Relaxed structures from a DFT study of the reaction O-Zr(C5H5)(NMe2)2* + H2 → O-ZrH(C5H5)(NMe2)* + HNMe2 (co-reactant's ligand exchange; following O-H* + ZrCp(NMe2)3 → O-Zr(C5H5)(NMe2)2* + HNMe2; the grafted Zr is bonded to one O of the surface) on α-cristobalite SiO2(101) with 4.9 single silanols per nm²

They can include metastable forms, forms that only their symmetry keeps from distorting, and reference structures, such as a clean host or a free molecule. Many lattices were held, and may come from another functional. Learned potentials proposed many of the starting structures, and made any amorphous part.

A slab (9 C, 34 H, 2 N, 64 O, 32 Si and 1 Zr atoms), relaxed in r2SCAN+rVV10 with the first 40 atoms held:
142
Lattice="12.8567 0 0 -2.0524 12.6918 0 0 0 27.5" pbc="T T F"
H 7.08 2.814 6
H 3.353 5.987 6
H -0.375 9.16 6
H 8.755 12.333 6
H 1.73 0.184 6.474
H 10.859 3.357 6.474
H 7.132 6.53 6.474
H 3.405 9.703 6.474
O 5.86 1.102 7.332
O 2.133 4.275 7.332
O 11.262 7.448 7.332
O 7.535 10.621 7.332
Si 6.589 2.542 7.355
Si 2.862 5.715 7.355
Si -0.866 8.888 7.355
Si 8.264 12.061 7.355
Si 2.254 0.294 7.843
O 9.266 0.518 7.774
Si 11.383 3.467 7.843
O 5.539 3.691 7.774
Si 7.656 6.64 7.843
O 1.812 6.864 7.774
Si 3.929 9.813 7.843
O 10.942 10.037 7.774
O 0 2.816 7.898
O 9.129 5.989 7.898
O 5.402 9.162 7.898
O 1.675 12.335 7.898
Si 5.232 0.017 8.345
O 2.383 1.84 8.29
Si 1.505 3.19 8.345
O 11.512 5.013 8.29
Si 10.634 6.363 8.345
O 7.785 8.186 8.29
Si 6.907 9.536 8.345
O 4.058 11.358 8.29
O 7.806 2.577 8.414
O 4.078 5.75 8.414
O 0.351 8.923 8.414
O 9.48 12.096 8.414
Si 10.774 11.237 8.845
Si 9.11 1.722 8.852
O 10.41 2.679 8.866
Si 5.376 4.891 8.861
O 6.681 5.845 8.867
Si 1.65 8.067 8.86
O 2.956 9.019 8.866
O -0.774 12.187 8.87
O 1.531 3.869 9.801
O 10.673 7.006 9.822
O 6.97 10.163 9.824
O 5.22 0.612 9.856
O 10.501 10.65 10.323
O 8.948 1.158 10.357
O 5.179 4.329 10.369
O 1.456 7.524 10.373
O 0.158 2.126 11.188
Si 0.885 3.577 11.241
O 9.197 5.33 11.204
O 5.481 8.497 11.217
Si 4.61 0.37 11.339
Si 9.992 6.741 11.252
Si 6.279 9.909 11.25
O 1.755 11.657 11.353
O 5.276 11.134 11.543
O -0.183 4.738 11.6
O 8.968 7.943 11.587
O 3.616 1.586 11.726
Si 11.037 10.823 11.835
Si 9.432 1.376 11.888
Si 5.651 4.526 11.91
Si 1.909 7.709 11.92
O -0.363 10.159 11.965
O 10.914 0.792 12.146
O 7.133 3.929 12.14
O 3.394 7.114 12.146
O -1.668 12.383 12.236
Si 12.479 1.114 12.343
O 9.521 2.941 12.281
O 2.062 3.637 12.336
O 5.762 6.094 12.298
O 5.809 0.365 12.433
Si 8.678 4.313 12.363
O 11.14 6.742 12.394
Si 4.942 7.482 12.369
O 1.992 9.249 12.39
O 7.418 9.912 12.4
Si 1.122 10.62 12.436
Si -0.398 5.868 12.742
Si 8.742 9.051 12.746
Si 5.109 12.22 12.736
O 8.391 0.575 12.823
Si 3.335 2.752 12.82
O 0.875 6.859 12.838
O 10.006 10.059 12.832
O 4.63 3.733 12.886
O -0.079 1.809 13.79
O 8.905 5.041 13.812
O 5.17 8.211 13.818
O 1.107 11.283 13.893
H 0.87 1.891 14.015
H 4.97 10.469 14.104
O 2.819 2.18 14.236
H 9.812 4.991 14.15
O -0.748 5.146 14.164
H 8.677 7.365 14.211
H 6.078 8.19 14.154
O 8.435 8.301 14.162
O 5.019 11.434 14.152
H -0.398 4.256 14.293
H 10.744 11.694 14.582
H 3.226 1.53 14.906
H 5.416 0.079 15.062
H 3.375 9.12 15.527
H 5.453 1.764 15.568
C -1.722 11.608 15.582
H 3.294 10.873 15.685
C 5.186 0.746 15.893
H 11.25 9.402 15.879
Zr 0.757 11.488 15.856
N 3.766 0.676 16.247
H 0.578 1.04 16.188
C 3.087 9.933 16.21
C -1.463 10.399 16.275
C -1.387 12.683 16.437
H 1.77 7.736 16.6
N 1.691 9.834 16.599
H 5.842 0.486 16.736
H 3.845 2.673 16.926
H 3.761 9.911 17.081
C 1.419 8.566 17.232
C 3.488 1.688 17.261
H 0.351 8.425 17.399
H 2.419 1.774 17.455
C -0.983 10.736 17.564
C -0.933 12.142 17.663
H 3.995 1.462 18.211
H 1.938 8.477 18.2
H -0.685 10.046 18.339
H 1.464 0.007 18.524
H 2.289 11.346 18.681
H 2.634 11.729 19.223

A slab (9 C, 34 H, 2 N, 64 O, 32 Si and 1 Zr atoms), relaxed in r2SCAN+rVV10 with the first 40 atoms held:
142
Lattice="12.8567 0 0 -2.0524 12.6918 0 0 0 27.5" pbc="T T F"
H 7.08 2.814 6
H 3.353 5.987 6
H -0.375 9.16 6
H 8.755 12.333 6
H 1.73 0.184 6.474
H 10.859 3.357 6.474
H 7.132 6.53 6.474
H 3.405 9.703 6.474
O 5.86 1.102 7.332
O 2.133 4.275 7.332
O 11.262 7.448 7.332
O 7.535 10.621 7.332
Si 6.589 2.542 7.355
Si 2.862 5.715 7.355
Si -0.866 8.888 7.355
Si 8.264 12.061 7.355
Si 2.254 0.294 7.843
O 9.266 0.518 7.774
Si 11.383 3.467 7.843
O 5.539 3.691 7.774
Si 7.656 6.64 7.843
O 1.812 6.864 7.774
Si 3.929 9.813 7.843
O 10.942 10.037 7.774
O 0 2.816 7.898
O 9.129 5.989 7.898
O 5.402 9.162 7.898
O 1.675 12.335 7.898
Si 5.232 0.017 8.345
O 2.383 1.84 8.29
Si 1.505 3.19 8.345
O 11.512 5.013 8.29
Si 10.634 6.363 8.345
O 7.785 8.186 8.29
Si 6.907 9.536 8.345
O 4.058 11.358 8.29
O 7.806 2.577 8.414
O 4.078 5.75 8.414
O 0.351 8.923 8.414
O 9.48 12.096 8.414
Si 1.652 8.068 8.85
Si 10.775 11.239 8.846
Si 9.113 1.722 8.855
O 10.407 2.684 8.863
Si 5.373 4.889 8.866
O 6.68 5.844 8.864
O 2.955 9.021 8.866
O -0.772 12.184 8.868
O 1.52 3.908 9.773
O 10.676 7.005 9.824
O 6.96 10.165 9.826
O 5.204 0.584 9.863
O 10.516 10.661 10.333
O 8.982 1.163 10.367
O 5.171 4.334 10.373
O 1.458 7.512 10.355
O 0.199 2.15 11.183
Si 0.895 3.618 11.22
O 9.162 5.359 11.201
O 5.456 8.527 11.231
Si 9.983 6.753 11.251
Si 6.268 9.931 11.256
Si 4.6 0.446 11.364
O 1.733 11.737 11.502
O -0.22 4.751 11.552
O 8.981 7.976 11.577
O 5.28 11.166 11.558
O 3.636 1.695 11.669
Si 11.036 10.856 11.848
Si 9.463 1.404 11.9
Si 5.62 4.531 11.923
Si 1.908 7.702 11.895
O -0.369 10.179 12.01
O 7.109 3.936 12.144
O 10.956 0.866 12.191
O 3.388 7.119 12.157
O -1.658 12.41 12.246
O 9.509 2.975 12.277
O 2.082 3.763 12.279
O 5.766 6.111 12.28
O 5.834 0.446 12.425
Si 12.535 1.169 12.371
Si 8.648 4.335 12.357
O 11.123 6.737 12.406
Si 4.938 7.489 12.37
O 1.988 9.25 12.356
O 7.409 9.917 12.407
Si 1.117 10.617 12.491
Si -0.406 5.858 12.714
Si 8.745 9.072 12.743
Si 5.11 12.27 12.738
O 8.427 0.585 12.83
Si 3.281 2.794 12.843
O 0.86 6.864 12.806
O 9.997 10.097 12.845
O 4.602 3.776 12.917
O 0.049 1.858 13.796
O 8.879 5.071 13.806
O 5.158 8.204 13.833
H 1.04 1.95 13.977
O 1.105 11.099 14.032
H 9.782 4.998 14.147
O -0.697 5.126 14.145
H 5.001 10.523 14.115
O 2.732 2.138 14.165
H -0.36 4.223 14.234
H 8.661 7.356 14.17
H 6.069 8.188 14.158
O 8.472 8.306 14.161
O 4.965 11.487 14.158
H 10.648 12.039 14.638
H 0.181 8.29 14.693
H 2.679 9.12 14.719
H 3.08 12.412 15.062
H 3.221 1.285 15.284
H 5.49 1.396 15.472
H 10.824 9.575 15.646
C -1.87 11.785 15.63
C 0.428 8.074 15.733
C 5.02 0.476 15.841
H 0.956 7.115 15.762
C 2.662 9.044 15.805
Zr 0.565 11.389 15.933
N 3.594 0.716 16.133
H 3.095 8.082 16.096
H 3.257 9.856 16.231
C 11.087 10.485 16.169
H -0.493 7.991 16.309
N 1.264 9.162 16.277
H 0.626 1.086 16.492
C 0.599 0.013 16.623
H 5.537 0.132 16.739
H 4.055 2.507 17.146
C 3.467 1.595 17.301
H 1.282 9.094 17.291
H 2.426 1.882 17.449
C -1.289 10.602 17.499
H 1.618 11.28 17.493
C -1.105 11.973 17.782
H 3.827 1.08 18.195
H -1.097 9.786 18.184
H -0.724 12.381 18.708

A slab (9 C, 34 H, 2 N, 64 O, 32 Si and 1 Zr atoms), relaxed in r2SCAN+rVV10 with the first 40 atoms held:
142
Lattice="12.8567 0 0 -2.0524 12.6918 0 0 0 27.5" pbc="T T F"
H 7.08 2.814 6
H 3.353 5.987 6
H -0.375 9.16 6
H 8.755 12.333 6
H 1.73 0.184 6.474
H 10.859 3.357 6.474
H 7.132 6.53 6.474
H 3.405 9.703 6.474
O 5.86 1.102 7.332
O 2.133 4.275 7.332
O 11.262 7.448 7.332
O 7.535 10.621 7.332
Si 6.589 2.542 7.355
Si 2.862 5.715 7.355
Si -0.866 8.888 7.355
Si 8.264 12.061 7.355
Si 2.254 0.294 7.843
O 9.266 0.518 7.774
Si 11.383 3.467 7.843
O 5.539 3.691 7.774
Si 7.656 6.64 7.843
O 1.812 6.864 7.774
Si 3.929 9.813 7.843
O 10.942 10.037 7.774
O 0 2.816 7.898
O 9.129 5.989 7.898
O 5.402 9.162 7.898
O 1.675 12.335 7.898
Si 5.232 0.017 8.345
O 2.383 1.84 8.29
Si 1.505 3.19 8.345
O 11.512 5.013 8.29
Si 10.634 6.363 8.345
O 7.785 8.186 8.29
Si 6.907 9.536 8.345
O 4.058 11.358 8.29
O 7.806 2.577 8.414
O 4.078 5.75 8.414
O 0.351 8.923 8.414
O 9.48 12.096 8.414
Si 9.109 1.721 8.852
O 10.409 2.678 8.866
Si 5.376 4.891 8.86
O 6.681 5.846 8.866
Si 1.649 8.064 8.854
O 2.955 9.018 8.867
Si 10.777 11.238 8.851
O -0.773 12.19 8.867
O 5.224 0.625 9.847
O 1.536 3.869 9.8
O 10.665 7.006 9.823
O 6.954 10.169 9.824
O 10.543 10.669 10.344
O 8.937 1.156 10.356
O 5.184 4.333 10.369
O 1.442 7.487 10.35
O 0.14 2.14 11.179
Si 0.878 3.585 11.236
O 9.187 5.347 11.22
O 5.476 8.504 11.22
Si 4.603 0.393 11.324
Si 9.99 6.754 11.259
Si 6.27 9.919 11.256
O 1.756 11.674 11.338
O -0.186 4.753 11.582
O 8.98 7.967 11.598
O 5.26 11.137 11.565
O 3.604 1.609 11.693
Si 9.422 1.377 11.887
Si 5.651 4.531 11.912
Si 1.913 7.681 11.887
Si 11.058 10.858 11.867
O -0.342 10.201 12.042
O 10.904 0.791 12.136
O 7.131 3.93 12.15
O 3.394 7.077 12.109
Si 12.463 1.138 12.345
O 9.517 2.944 12.27
O 2.046 3.642 12.341
O 5.772 6.101 12.299
O 2.025 9.231 12.306
O -1.658 12.422 12.26
O 5.801 0.406 12.417
Si 8.676 4.317 12.371
O 11.144 6.752 12.395
Si 4.932 7.477 12.357
O 7.416 9.927 12.399
Si 1.181 10.612 12.428
Si -0.397 5.871 12.736
Si 5.084 12.243 12.739
O 8.383 0.578 12.829
Si 3.328 2.759 12.807
O 0.878 6.862 12.832
Si 8.748 9.08 12.752
O 10.007 10.095 12.843
O 4.619 3.745 12.879
O -0.132 1.875 13.78
O 8.91 5.026 13.826
O 5.109 8.211 13.811
O 1.316 11.209 13.904
H 0.807 1.955 14.036
H 4.857 10.516 14.113
O 2.835 2.157 14.216
H -0.434 4.221 14.244
H 9.821 4.986 14.155
O -0.739 5.133 14.151
H 8.704 7.418 14.248
H 6.005 8.2 14.177
O 8.436 8.343 14.173
O 4.944 11.477 14.167
H 3.286 1.515 14.872
H 10.783 11.668 14.901
H 1.388 0.031 14.995
H 3.113 8.894 15.213
H 5.763 0.487 15.392
C -1.371 12.137 15.604
H 5.331 2.161 15.779
Zr 1.277 11.372 15.899
C 5.239 1.117 16.116
C 2.794 9.384 16.124
H 0.124 0.166 16.219
N 3.833 0.726 16.217
H 10.612 9.752 16.363
H 4.347 10.962 16.41
N -0.672 11.149 16.412
H 0.925 8.294 16.652
C 3.453 10.467 16.761
C 1.645 9.067 16.886
H 3.206 2.602 16.969
H 5.757 1.033 17.083
C -1.6 10.273 17.087
C 3.152 1.534 17.223
H 2.096 1.259 17.29
H -1.07 9.523 17.675
H 10.596 10.834 17.765
C 2.713 10.812 17.917
C 1.597 9.95 17.993
H 3.6 1.406 18.22
H 2.95 11.611 18.608
H 0.834 9.976 18.758
H -0.503 12.15 19.024
H -0.668 12.304 19.735

A slab (9 C, 34 H, 2 N, 64 O, 32 Si and 1 Zr atoms), relaxed in r2SCAN+rVV10 with the first 40 atoms held:
142
Lattice="12.8567 0 0 -2.0524 12.6918 0 0 0 27.5" pbc="T T F"
H 7.08 2.814 6
H 3.353 5.987 6
H -0.375 9.16 6
H 8.755 12.333 6
H 1.73 0.184 6.474
H 10.859 3.357 6.474
H 7.132 6.53 6.474
H 3.405 9.703 6.474
O 5.86 1.102 7.332
O 2.133 4.275 7.332
O 11.262 7.448 7.332
O 7.535 10.621 7.332
Si 6.589 2.542 7.355
Si 2.862 5.715 7.355
Si -0.866 8.888 7.355
Si 8.264 12.061 7.355
Si 2.254 0.294 7.843
O 9.266 0.518 7.774
Si 11.383 3.467 7.843
O 5.539 3.691 7.774
Si 7.656 6.64 7.843
O 1.812 6.864 7.774
Si 3.929 9.813 7.843
O 10.942 10.037 7.774
O 0 2.816 7.898
O 9.129 5.989 7.898
O 5.402 9.162 7.898
O 1.675 12.335 7.898
Si 5.232 0.017 8.345
O 2.383 1.84 8.29
Si 1.505 3.19 8.345
O 11.512 5.013 8.29
Si 10.634 6.363 8.345
O 7.785 8.186 8.29
Si 6.907 9.536 8.345
O 4.058 11.358 8.29
O 7.806 2.577 8.414
O 4.078 5.75 8.414
O 0.351 8.923 8.414
O 9.48 12.096 8.414
Si 9.108 1.72 8.854
O 10.409 2.677 8.865
Si 5.377 4.893 8.854
O 6.681 5.847 8.866
Si 1.65 8.067 8.852
O 2.955 9.019 8.866
Si 10.778 11.238 8.854
O -0.774 12.192 8.866
O 5.262 0.618 9.842
O 1.524 3.842 9.818
O 10.666 7.009 9.821
O 6.909 10.175 9.828
O 1.446 7.497 10.349
O 10.557 10.668 10.35
O 8.933 1.159 10.359
O 5.183 4.323 10.356
O 0.104 2.136 11.222
O 9.168 5.35 11.2
Si 9.969 6.758 11.246
Si 4.599 0.393 11.295
Si 0.85 3.574 11.252
O 5.439 8.534 11.259
Si 6.24 9.946 11.275
O 1.729 11.692 11.322
O 3.601 1.639 11.573
O -0.199 4.755 11.591
O 8.952 7.967 11.57
O 5.239 11.164 11.623
Si 9.401 1.391 11.894
Si 5.649 4.544 11.893
Si 1.902 7.706 11.888
Si 11.051 10.848 11.883
O 7.121 3.935 12.148
O 3.373 7.083 12.132
O -0.343 10.216 12.084
O 10.871 0.782 12.162
O 9.516 2.961 12.263
O 5.76 6.112 12.264
O 2.016 9.258 12.307
O -1.685 12.412 12.285
O 5.752 0.424 12.432
Si 12.428 1.119 12.378
O 2.015 3.618 12.376
Si 8.667 4.328 12.361
O 11.113 6.752 12.392
Si 4.913 7.483 12.381
O 7.409 9.942 12.394
Si 1.181 10.648 12.451
Si 3.338 2.751 12.716
Si -0.419 5.887 12.732
Si 8.725 9.07 12.737
O 8.341 0.629 12.84
O 4.597 3.759 12.845
O 0.848 6.885 12.809
O 9.997 10.066 12.836
Si 5.05 12.284 12.788
O -0.165 1.829 13.829
O 8.895 5.052 13.809
O 5.086 8.152 13.858
O 1.355 11.283 13.908
H 0.767 1.842 14.1
O 2.963 1.993 14.114
O 8.405 8.317 14.147
H 3.341 1.111 14.233
H 9.8 5.007 14.154
O -0.746 5.167 14.159
H 8.654 7.385 14.212
H 5.996 8.259 14.171
H -0.431 4.261 14.273
H 4.523 10.735 14.308
O 4.948 11.599 14.252
H 2.56 7.769 14.766
H 0.966 8.544 14.834
H 10.477 11.146 15.122
C 1.794 8.158 15.449
H 5.112 0.847 15.529
H -1.094 12.303 15.454
H 10.731 8.818 15.811
Zr 1.265 10.871 15.927
C -1.622 11.431 15.865
H 1.387 7.312 16.023
N -0.702 10.337 16.125
N 2.336 9.192 16.32
C 4.644 0.34 16.363
H 2.603 1.242 16.458
H 4.229 8.286 16.456
C -1.396 9.149 16.567
H -0.694 8.332 16.746
C 3.322 0.534 16.846
H 10.71 11.763 16.776
H 4.213 11.676 17.029
C 3.434 8.678 17.106
C 3.209 12.052 17.166
H 10.904 9.324 17.501
H 3.858 9.455 17.742
H 3.103 7.85 17.751
C 1.078 12.367 17.955
C 2.273 11.638 18.147
H 0.173 12.276 18.539
H 0.891 8.797 18.672
H 2.436 10.888 18.909
H 0.745 8.486 19.335

A slab (9 C, 34 H, 2 N, 64 O, 32 Si and 1 Zr atoms), relaxed in r2SCAN+rVV10 with the first 40 atoms held:
142
Lattice="12.8567 0 0 -2.0524 12.6918 0 0 0 27.5" pbc="T T F"
H 7.08 2.814 6
H 3.353 5.987 6
H -0.375 9.16 6
H 8.755 12.333 6
H 1.73 0.184 6.474
H 10.859 3.357 6.474
H 7.132 6.53 6.474
H 3.405 9.703 6.474
O 5.86 1.102 7.332
O 2.133 4.275 7.332
O 11.262 7.448 7.332
O 7.535 10.621 7.332
Si 6.589 2.542 7.355
Si 2.862 5.715 7.355
Si -0.866 8.888 7.355
Si 8.264 12.061 7.355
Si 2.254 0.294 7.843
O 9.266 0.518 7.774
Si 11.383 3.467 7.843
O 5.539 3.691 7.774
Si 7.656 6.64 7.843
O 1.812 6.864 7.774
Si 3.929 9.813 7.843
O 10.942 10.037 7.774
O 0 2.816 7.898
O 9.129 5.989 7.898
O 5.402 9.162 7.898
O 1.675 12.335 7.898
Si 5.232 0.017 8.345
O 2.383 1.84 8.29
Si 1.505 3.19 8.345
O 11.512 5.013 8.29
Si 10.634 6.363 8.345
O 7.785 8.186 8.29
Si 6.907 9.536 8.345
O 4.058 11.358 8.29
O 7.806 2.577 8.414
O 4.078 5.75 8.414
O 0.351 8.923 8.414
O 9.48 12.096 8.414
Si 10.777 11.238 8.847
Si 9.108 1.72 8.854
O 10.409 2.677 8.865
Si 5.378 4.893 8.855
O 6.682 5.847 8.866
Si 1.65 8.068 8.859
O 2.957 9.018 8.865
O -0.775 12.192 8.867
O 5.246 0.613 9.848
O 1.523 3.83 9.826
O 10.663 7.009 9.821
O 6.943 10.172 9.822
O 10.535 10.646 10.327
O 8.932 1.158 10.358
O 5.184 4.336 10.362
O 1.451 7.526 10.37
O 9.192 5.326 11.198
Si 9.968 6.748 11.245
O 5.426 8.529 11.215
Si 6.239 9.933 11.246
Si 4.592 0.383 11.308
O 0.095 2.145 11.25
Si 0.858 3.575 11.268
O 1.713 11.687 11.325
O 5.242 11.164 11.546
O 3.608 1.632 11.62
O -0.176 4.77 11.603
O 8.927 7.936 11.572
Si 9.396 1.375 11.896
Si 5.648 4.559 11.9
Si 1.897 7.735 11.916
Si 11.032 10.827 11.853
O -0.364 10.186 12.048
O 10.867 0.77 12.162
O 7.122 3.954 12.153
O 3.37 7.116 12.161
O -1.692 12.391 12.246
O 9.502 2.941 12.281
O 5.752 6.127 12.279
O 5.754 0.392 12.439
Si 12.427 1.099 12.381
O 2.02 3.61 12.393
Si 8.673 4.321 12.367
O 11.115 6.761 12.388
Si 4.915 7.505 12.371
O 2.004 9.281 12.357
O 7.381 9.919 12.392
Si 1.14 10.658 12.456
Si -0.415 5.903 12.739
Si 8.703 9.051 12.727
Si 5.054 12.241 12.748
O 8.335 0.597 12.83
Si 3.347 2.756 12.754
O 0.847 6.905 12.835
O 9.971 10.049 12.802
O 4.602 3.773 12.853
O 8.911 5.052 13.81
O 5.141 8.229 13.822
O -0.166 1.756 13.854
O 1.223 11.334 13.899
H 9.818 5.005 14.149
O 8.385 8.311 14.145
H 4.874 10.492 14.105
H 0.754 1.726 14.16
O 2.993 2.04 14.178
O -0.763 5.183 14.163
H 8.667 7.39 14.227
H 6.053 8.221 14.152
O 4.944 11.455 14.161
H 3.389 1.172 14.336
H -0.391 4.306 14.317
H -1.247 10.287 14.846
H 10.505 11.673 14.816
H 1.964 7.514 15.122
H 2.842 9.03 15.287
H 5.304 0.615 15.439
C 11.055 10.994 15.481
C 2.143 8.359 15.802
Zr 0.966 11.075 15.92
H 10.318 10.395 16.037
H -0.308 7.313 16.061
N 0.903 9.04 16.129
C 4.876 0.108 16.294
H 4.09 10.976 16.411
N -0.908 11.723 16.369
H 12.68 0.66 16.557
H 2.655 7.968 16.698
C -0.063 8.15 16.734
C 3.271 11.556 16.809
H 3.237 1.462 16.952
H -0.988 8.684 16.965
C 3.803 0.552 17.097
C -1.641 12.663 17.183
H 0.316 7.713 17.673
H 1.085 0.561 17.803
H 10.505 12.144 17.845
C 2.482 11.239 17.939
C 1.533 12.272 18.108
H 2.574 10.351 18.55
H 0.774 12.309 18.877
H -1.294 12.41 20.727
H -0.826 11.928 21.046

A slab (9 C, 34 H, 2 N, 64 O, 32 Si and 1 Zr atoms), relaxed in r2SCAN+rVV10 with the first 40 atoms held:
142
Lattice="12.8567 0 0 -2.0524 12.6918 0 0 0 27.5" pbc="T T F"
H 7.08 2.814 6
H 3.353 5.987 6
H -0.375 9.16 6
H 8.755 12.333 6
H 1.73 0.184 6.474
H 10.859 3.357 6.474
H 7.132 6.53 6.474
H 3.405 9.703 6.474
O 5.86 1.102 7.332
O 2.133 4.275 7.332
O 11.262 7.448 7.332
O 7.535 10.621 7.332
Si 6.589 2.542 7.355
Si 2.862 5.715 7.355
Si -0.866 8.888 7.355
Si 8.264 12.061 7.355
Si 2.254 0.294 7.843
O 9.266 0.518 7.774
Si 11.383 3.467 7.843
O 5.539 3.691 7.774
Si 7.656 6.64 7.843
O 1.812 6.864 7.774
Si 3.929 9.813 7.843
O 10.942 10.037 7.774
O 0 2.816 7.898
O 9.129 5.989 7.898
O 5.402 9.162 7.898
O 1.675 12.335 7.898
Si 5.232 0.017 8.345
O 2.383 1.84 8.29
Si 1.505 3.19 8.345
O 11.512 5.013 8.29
Si 10.634 6.363 8.345
O 7.785 8.186 8.29
Si 6.907 9.536 8.345
O 4.058 11.358 8.29
O 7.806 2.577 8.414
O 4.078 5.75 8.414
O 0.351 8.923 8.414
O 9.48 12.096 8.414
Si 9.109 1.721 8.851
O 10.409 2.679 8.866
Si 5.376 4.892 8.861
O 6.681 5.846 8.866
Si 1.649 8.065 8.854
O 2.955 9.018 8.867
Si 10.778 11.239 8.851
O -0.773 12.191 8.867
O 1.535 3.873 9.798
O 10.661 7.007 9.824
O 6.956 10.167 9.824
O 5.217 0.618 9.85
O 10.551 10.672 10.346
O 8.938 1.154 10.354
O 5.186 4.335 10.371
O 1.44 7.489 10.351
O 0.138 2.143 11.177
Si 0.872 3.59 11.231
O 9.178 5.356 11.228
O 5.465 8.511 11.222
Si 4.598 0.396 11.331
Si 9.985 6.761 11.261
Si 6.264 9.924 11.252
O 1.749 11.68 11.367
O 5.257 11.148 11.549
O -0.197 4.755 11.572
O 8.98 7.977 11.601
O 3.604 1.618 11.692
Si 9.422 1.381 11.884
Si 5.649 4.537 11.915
Si 1.908 7.679 11.89
Si 11.056 10.867 11.871
O 10.904 0.796 12.139
O 3.39 7.077 12.111
O -0.348 10.207 12.066
O 7.127 3.936 12.161
Si 12.462 1.146 12.345
O 9.514 2.949 12.263
O 2.041 3.653 12.335
O 5.77 6.108 12.299
O 2.016 9.228 12.315
O -1.657 12.43 12.264
O 5.801 0.413 12.419
Si 8.673 4.321 12.377
O 11.141 6.756 12.395
Si 4.926 7.481 12.359
O 7.404 9.933 12.401
Si 1.178 10.61 12.453
Si -0.403 5.867 12.732
Si 5.085 12.248 12.73
O 8.383 0.582 12.828
Si 3.32 2.769 12.804
O 0.876 6.853 12.83
Si 8.739 9.091 12.753
O 9.994 10.111 12.84
O 4.612 3.754 12.88
O -0.13 1.885 13.779
O 8.916 5.019 13.835
O 5.101 8.215 13.815
O 1.321 11.193 13.934
H 0.81 1.961 14.036
O -0.748 5.12 14.142
H 4.854 10.508 14.087
O 2.82 2.166 14.209
H -0.448 4.204 14.225
H 9.832 4.984 14.152
H 5.998 8.205 14.178
O 8.427 8.36 14.176
O 4.952 11.468 14.151
H 8.731 7.448 14.273
H -1.019 8.606 14.376
H 3.276 1.534 14.877
H -0.652 12.664 14.937
H 10.795 11.607 14.995
H -0.806 8.739 15.079
H 5.762 0.521 15.339
H 3.047 8.829 15.358
C -1.34 12.147 15.624
H 5.334 2.201 15.702
Zr 1.314 11.405 15.927
C 5.251 1.164 16.061
H 0.173 0.237 16.177
N 3.85 0.769 16.203
C 2.785 9.396 16.242
H 4.391 10.946 16.335
N -0.618 11.247 16.512
H 10.585 9.967 16.747
C 3.502 10.505 16.762
H 0.916 8.406 16.943
H 5.792 1.1 17.018
H 3.232 2.642 16.972
C 1.666 9.174 17.079
C 3.193 1.574 17.228
H 2.142 1.288 17.326
C -1.524 10.502 17.352
C 2.827 10.961 17.919
H -0.986 9.768 17.953
H 10.782 11.167 18.033
C 1.694 10.142 18.114
H 3.674 1.45 18.211
H 3.12 11.802 18.533
H 0.969 10.25 18.908
